Computed values

| crystal | space group | case | functional | remark | result |
|---|---|---|---|---|---|
| vacancy-compensated Sc-doped Hf<sub>0.5</sub>Zr<sub>0.5</sub>O<sub>2</sub> in the antipolar Pbca structure, 6.25% Sc on cation sites, 1.56% V_O on O sites | - | clamped to the polar phase's (001) plane at -3% biaxial strain, in its own lowest orientation, one quasi-random Hf15Zr15Sc2O63 cell | DFT-PBEsol | not checked against measurements | film energy relative to the polar orthorhombic phase (Pca2_1) film -81.8 meV per formula unit |
| the reaction BC* → B* + C* on Al/Ir-terminated IrAl(110) | - | - | harmonic transition-state theory on r²SCAN+rVV10//rev-vdW-DF2 | the same calculation in rev-vdW-DF2 missed its lab check on barriers | log10(k<sub>f</sub>/s⁻¹) at 200 °C -0.2; log10(k<sub>f</sub>/s⁻¹) at 300 °C 2.2; log10(k<sub>f</sub>/s⁻¹) at 400 °C 3.8; log10 of the site-normalized backward rate constant in s⁻¹ at unit coverages, 300 °C 3.0 |
| gas-phase dissociation toluene → C7H7 (SMILES Cc1[c]cccc1) + H | - | - | PBE0-D3(BJ)//ωB97X-D3(BJ) | not checked against measurements | bond cleavage energy at 0 K 4.64 eV |
| reaction Ir(C2H4)(Cp)* → Ir(Cp)* + C2H4* on Ir(111) | - | - | RPBE//rev-vdW-DF2 | the barrier may be far too high, as the path may not begin at the reactant's lowest pose | activation energy (E<sub>a</sub>) relative to the adsorbed reactant state 0.76 eV |
| perovskite-structured LaErO<sub>3</sub> | - | stress-free, space group Pnma, pseudocubic axes a ≤ b ≤ c, single domain at 0 K and fixed strain | r²SCAN+rVV10 with PBEsol's Born charges and ε∞ | - | zero-frequency relative permittivity along a 29.3; ε<sub>b</sub>(0) 29.3; static dielectric constant along c 42.5 |
| oxygen interstitial defect in a-In-Ga-O, In/Ga = 3/1 | - | at a site where it rests at charge 0 as a peroxide ion, with O bonded to In at 2.16 Å, In at 2.25 Å, In at 2.45 Å, and O bonded to Ga at 2.01 Å, In at 2.10 Å | HISS | a learned potential made the glass; not checked against measurements, and a related check on crystals missed; one site in one model | (0/−2) level's depth below the conduction band minimum 0.98 eV; (0/−2) level relative to the valence band maximum 2.16 eV |
| In-Ga-O in the amorphous phase (In:Ga at. ratio 2:1) | - | In atom (neighbours O at 2.07, 2.14, 2.15 and 2.22 Å; nearest metal Ga at 3.05 Å; 2.13 Å from the defect) with the most spin in its sphere at an O vacancy (charge +1; the missing O was bonded to 4 In; nearest metals In at 2.1 Å, In at 2.2 Å, In at 2.4 Å, In at 2.5 Å and Ga at 3.4 Å) | LAK on r²SCAN geometries | a learned potential made the glass; it may ionize in a larger cell; this form is never the stable one in HSE06 | spin-up minus spin-down s-electron count in the atomic PAW sphere 0.052 electrons; n<sub>p</sub>↑ − n<sub>p</sub>↓ within the atomic PAW sphere 0.036 electrons; d-projected spin population within the atomic PAW sphere 0.006 electrons |
| polar orthorhombic (Pca21) HfO<sub>2</sub> with Ba on 3.12% of the cation sites and compensating vacancies on 1.56% of the O sites | - | (001) film at +1% biaxial strain, one quasi-random Hf31BaO63 cell, single domain, axis 1 the long one and 3 along the polarization as counted from fluorite | r²SCAN+rVV10 | not checked against measurements | effective piezoelectric coefficient d<sub>33</sub>,f of a clamped film along the film normal -4.66 pm/V |
| α-cristobalite SiO<sub>2</sub>(101) surface with 4.9 single silanol groups per nm² | - | Ge atom (bonded to 2 Cl, and to O of the surface) of intact adsorbed GeCl2, coverage 0.61 per nm² | PBEsol ΔSCF on r²SCAN+rVV10 geometries | not checked against measurements; a 3p hole stands in for the 3d one | ΔBE(Ge 3d5/2) vs. gas-phase GeCl<sub>2</sub> (reference Ge bonded to 2 Cl) -1.19 eV |
| β-Ga<sub>2</sub>O<sub>3</sub> | No. 12 | vacant Ga site next to a vacant O site (Vac<sub>Ga</sub>–Vac<sub>O</sub>), in its lowest form at each charge | DFT (r2SCAN) | not checked against measurements | relaxation volume ΔV<sub>rel</sub> of the -1 charge state, Fermi energy at the valence band edge -1.4 Å³; relaxation volume in charge state -1 with the Fermi level at the conduction band minimum -8.6 Å³; strain derivative of the defect formation energy, dE_f/dε, for biaxial tension in the (001) plane, q = -1, E<sub>F</sub> at the VBM 142 meV/%; dE_f/dε (uniaxial stress ∥ [100], tensile ε > 0, q = -1, E<sub>F</sub> = E<sub>VBM</sub>) -37 meV/% |
| ordered Ga<sub>0.125</sub>Al<sub>0.875</sub>N | No. 8 | interstitial Cl atom (Cl<sub>i</sub>), an ordered alloy | DFT (r2SCAN) | - | minimum Cl–N interatomic distance in charge state +1 1.70 angstrom; minimum Cl–Al interatomic distance in charge state -1 2.17 angstrom |
| tetragonal ZrO<sub>2</sub> (P42/nmc) | - | clamped to the polar phase's (011) plane at +1% biaxial strain, in its own lowest orientation | DFT (LDA) | not checked against measurements | smallest of the three pseudocubic lattice parameters 5.026 angstrom; intermediate pseudocubic lattice parameter 5.027 angstrom; long-axis lattice parameter of the pseudocubic cell 5.266 angstrom |
| bare Ru(0001) | - | tetrakis(ethylmethylamido)hafnium adsorbed on a full inhibitor layer of bis(dimethylamino)dimethylsilane (bound by SiMe2(NMe2)2 → SiC6H17N2* + ½ H2; 1.9 per nm²), 1.57 nm² cell, gas at 10 Pa | transition-state theory on rev-vdW-DF2//r²SCAN+rVV10 | not checked against measurements; with estimated vibrations | log10 of the equilibrium fractional coverage by the intact molecule at 250 °C, ignoring reactions -10.9 |
| beta-SiC | - | Fe atom occupying a Si lattice site (Fe<sub>Si</sub>) | hybrid DFT (HSE06) | this method missed its lab check | lowest thermodynamically stable charge state -1 e |
| bare (10-10) face of hexagonal wurtzite ZnO | - | reaction Zn* + 2 Hacac(g) → Zn vacancy holding 2 H + Zn(acac)2(g) at a top Zn atom (originally bonded to 3 O), 1.34 nm² cell | RPBE//r²SCAN+rVV10 | r2SCAN+rVV10 missed its lab check on which materials etch | total reaction energy per atom removed -0.91 eV |
| C | No. 227 | substitutional As dopant (As<sub>C</sub>), net spin 0 μB at charge +1 and 1 μB at charge 0 | r²SCAN + one-dimensional multiphonon theory with HSE06 coupling | the carrier changes its orbital on the way; depends on the cell's size; from an extrapolated curve; near or past the s-wave limit, so it only shows fast capture; such values missed their lab check badly, and real capture can be far faster | direct non-radiative multiphonon capture cross-section for electrons at room temperature, defect initially in charge state +1 8.8e-14 cm² |
| •C≡Si3 defect near the SiO<sub>2</sub>/4H-SiC(11-20) interface | - | 0.8 Å into the 4H-SiC from interface 2, total charge 0, reaction: C• + H2 → C-H + H | HSE06 + transition-state theory with a kT/h prefactor | one path at one site in one model; this method missed its lab check | common logarithm of the forward rate coefficient in s⁻¹, with zero-point correction, at 125 °C 2.8; common logarithm of the forward rate coefficient in s⁻¹, with zero-point correction, at 400 °C 7.2; zero-point-corrected log10 of the reverse reaction rate in s⁻¹ at 125 °C 5.0; zero-point-corrected log10 of the reverse reaction rate in s⁻¹ at 400 °C 8.5 |
| gaseous SiCpCl | - | name: chloro(cyclopentadienyl)silicon | binary-encounter-Bethe (BEB) theory on Hartree-Fock orbitals with an ωB97M-V threshold | not checked against measurements | total electron ionization cross section at 70 eV 17.1 Å²; total electron ionization cross section at 100 eV 16.3 Å²; total electron ionization cross section at 200 eV 12.6 Å²; total electron ionization cross section at 500 eV 7.27 Å²; total electron ionization cross section at 1000 eV 4.37 Å² |
| Hf-doped wurtzite Al<sub>0.75</sub>Sc<sub>0.25</sub>N with Hf on 6.25% of cation sites and charge-compensating vacancies on 2.08% of cation sites | - | (0001) film at -1% biaxial strain, one quasi-random Al32Sc12Hf3N48 cell, single domain | r²SCAN+rVV10 | - | clamped-ion term e33^(0) -0.48 C/m²; relaxed-ion minus clamped-ion piezoelectric constant e33 3.01 C/m²; unrelaxed-ion elastic constant C33 392 GPa |
| the reaction PtCl2(CO)2* → PtCl2(CO)* + CO* on Si-terminated PtSi(011) (axes b < a < c) | - | - | r²SCAN+rVV10//rev-vdW-DF2 | the same calculation in rev-vdW-DF2 missed its lab check; a pose with a barely broken bond is lower; it probably has a faster way to split; only an estimate, as no saddle converged | activation energy (E<sub>a</sub>) relative to the adsorbed reactant state 0.07 eV |
| rutile-type TiO<sub>2</sub>–HfO<sub>2</sub> superlattice with (100) interfaces | - | 2 and 2 cation planes in turn, stress-free, space group Pc, the ideal rutile cell's axes | DFT-PBEsol | not checked against measurements; undoped rutile TiO2 comes out much too soft | site-averaged Ti polar displacement δ<sub>a</sub> 0.000 angstrom; average b-axis polar displacement of titanium atoms 0.008 angstrom; average Ti polar off-centering along c 0.224 angstrom |
| Si dangling bond back-bonded to two Si and one O near the interface of the HfO<sub>2</sub>/SiO<sub>2</sub>/Si(001) stack | - | 0.5 Å into the Si from interface 4, the lower (001) face of Si against SiO2, total charge 0, reaction: Si-H + H′2 → Si-H′ + HH′ | r²SCAN + harmonic transition-state theory | one path at one site in one model; the reactants have a lower arrangement; only H's modes are counted; no tunnelling; the same calculation in HSE06 missed its lab check | KIE (k<sub>H</sub>/k<sub>D</sub>) of the forward reaction at 125 °C 2.5; KIE (k<sub>H</sub>/k<sub>D</sub>) of the forward reaction at 400 °C 2.2 |
| CO adsorbed on Mo(110) with an O precoverage of 11.4 nm⁻² | - | 1.75 nm² cell | RPBE//rev-vdW-DF2 | the same calculation in rev-vdW-DF2 missed its lab check on clean surfaces; the layer rearranges into a higher form than its reference, and a lower one may exist; the layer has a lower arrangement that the search missed | ΔE<sub>ads</sub> (negative for stable adsorption) -0.49 eV |
| 6.9 H atoms per nm² between two CsCl-type NiAl(110) crystals | - | listed from the bottom up, close-packed rows parallel | LAK + Landauer transport | the same calculation in r2SCAN missed its lab check on sharp joins of pure metals; an idealized interface; a lower structure may exist | area-specific resistance 0.423 fΩ m²; electron reflection coefficient R (mean) 30.2 %; specific Landauer conductance (per unit area) 0.7149 ×10¹⁵ S/m² |
| solid Ga2(C5H8N3)2(Me)4 (C5H8N3 has SMILES C1CN2CC[N-]C2=N1) | - | molecular crystal, space group P-1, 2 formula units per primitive cell, hypothetical packing copied from the Al analogue, an ordered model of a disordered crystal | rev-vdW-DF2 | - | dens. 1.602 g/cm3 |
| gaseous SiCl2(NEtMe) | - | name: dichloro(ethylmethylamido)silicon | ωB97M-V//ωB97X-D3(BJ) | - | Si 3p AO contribution to the excess-electron MO (optimized anion) 37 %; Si 3s AO contribution to the excess-electron MO (optimized anion) 30 %; Cl 3p AO contribution to the excess-electron MO (optimized anion) 23 %; RMS radius of the excess-electron orbital in the relaxed anion 1.9 angstrom |
| O interstitial defect in a low-density amorphous InGaZnO<sub>4</sub> network (4.75 g cm⁻³) | - | at a site where it rests at charge 0 as a peroxide ion, with O bonded to Zn at 1.95 Å, In at 2.15 Å, and O bonded to Zn at 2.12 Å, In at 2.29 Å, In at 2.31 Å | DFT (r2SCAN) | a learned potential made the glass; not checked against measurements, and a related check on crystals missed; the RPA puts such levels lower in energy; one site in one model | (0/−2) level's depth below the conduction band minimum 0.88 eV |
| bulk solid ZrF<sub>4</sub> | C2/c | etch reaction ZrF4(s) + C2H6(g) → ZrF3(C2H5)(g) + HF(g) | rev-vdW-DF2//r²SCAN+rVV10 | only r2SCAN+rVV10 has a lab check's verdict | total reaction energy per atom removed 4.27 eV |
| gas-phase ligand-exchange reaction NbBr<sub>5</sub> + Zn(C<sub>2</sub>H<sub>5</sub>)<sub>2</sub> → Nb(C<sub>2</sub>H<sub>5</sub>)Br<sub>4</sub> + Zn(C<sub>2</sub>H<sub>5</sub>)Br | - | - | ωB97X-D3(BJ) | - | distance between the Nb and Br atoms of the reacting bond in the first reactant 2.45 angstrom; MBO of the reacting Nb–Br bond in reactant 1 1.16; Nb partial charge in the first reactant (Hirshfeld scheme) 0.61 e; length of the zinc–carbon bond that reacts in the second reactant 1.96 angstrom; Mayer bond order of the second reactant's reacting zinc–carbon bond 0.97; Hirshfeld charge at the Zn center of the second reactant 0.48 e |
| the aqueous cleavage of the Si-Si bond of Si(SiH3)2F-SiH3 (a cluster model of silicon) by OH⁻ | - | 3 further explicit waters, etchant at 1 mol/L, associative path | DLPNO-CCSD(T)/CBS//B3LYP-D4 plus ωB97M-V/SMD solvation | this method missed its lab check; the change with temperature is unreliable; rough, as its top isn't a saddle | common logarithm of the transition-state theory (TST) rate per bond per second in 1 molar etchant at 80 °C 7.4 |
| β-Si<sub>3</sub>N<sub>4</sub> | - | B atom occupying a Si lattice site next to a C atom occupying a N lattice site (B<sub>Si</sub>–C<sub>N</sub>), in its lowest form at each charge | DD-r²SCAN | not checked against measurements | relaxation volume ΔV<sub>rel</sub> of the +1 charge state, Fermi energy at the valence band edge -2.3 Å³; relaxation volume in charge state +1 with the Fermi level at the conduction band minimum 0.0 Å³ |
| atomic Cu adsorbed on Al-terminated θ-CuAl2(001) precovered with 5.5 Cl per nm² | - | 1.46 nm² cell | RPBE//rev-vdW-DF2 | the same calculation in rev-vdW-DF2 missed its lab check on clean surfaces; the surface itself rearranges; an adsorbed atom has sunk below the surface | E<sub>form</sub> relative to bulk Cu -0.13 eV; E<sub>ads</sub> − E<sub>ads</sub>(clean surface), positive if weaker -0.45 eV |